Compound, Symmetry, Method, Density of electronic states g(E) within roughly 0.4 eV on either side of the Fermi level [states/eV per atom]
monoclinic Hf₃Zr₄N₇, C2/m, LDA, 0.298